Computed values

compound & space group & system & theory & remark & result \\
\hline
N on O's site in amorphous InGaZnO4 of low density (5.53 g/cm³) & - & at an O site originally bonded to Zn at 1.96 Å, In at 2.05 Å, In at 2.07 Å, Fermi level at the conduction band minimum, against ½N2 and ½O2 & HSE06 hybrid DFT & a learned potential made the glass; not checked against measurements, and a related check on crystals missed; one site in one model; includes a lasting rearrangement of the glass & formation energy at charge +1 5.93 eV \\
a 4-atom Ni cluster on monolayer MoS2 & - & lowest form found, unreacted with the surface & HSE06+D3(BJ)//r2SCAN+rVV10 & the same calculation in r2SCAN+rVV10 missed its lab check; the program warned about an electronic state & −E_form per atom of the adsorbed cluster, relative to isolated adatoms (positive = stable) 0.08 eV \\
4H-SiC & P63mc & Mg on C's site, on the 2a site with 4 Si neighbours at a mean 1.89 Å, with the pure elements as reservoirs & rev-vdW-DF2 with HSE06 band edges & not checked against measurements & ΔH_f (E_F = E_VBM + E_g/2) 8.45 eV; preferred defect charge q with the electron chemical potential at mid-gap 2 e \\
clean (100) surface of TiN & - & isopropanol adsorbed, 1.16 nm² cell & r2SCAN+rVV10 & its electronic state is in doubt & difference in cell dipole moment, after minus before adsorption (positive if its positive end points outward) 0.29 e Å; work function change upon adsorption -0.46 eV; zero-point vibrational energy correction to E_ads 0.04 eV; ΔS_ads (harmonic, 250 °C, 1 bar) -163 J/(mol K) \\